DFT results

| Compound | Theory | Remark | Valence band offset E<sub>v</sub>(AlInP<sub>2</sub>) − E<sub>v</sub>(InGaP<sub>2</sub>) [eV] | Conduction band offset E<sub>c</sub>(AlInP<sub>2</sub>) − E<sub>c</sub>(InGaP<sub>2</sub>) [eV] |
|---|---|---|---|---|
| P-4m2 AlInP2(100) [zincblende (110)] on P-4m2 InGaP2(112) [zincblende (110)], fit 3 | r²SCAN+rVV10 with dielectric-dependent hybrid r²SCAN band edges | not checked against measurements | -0.28 | 0.19 |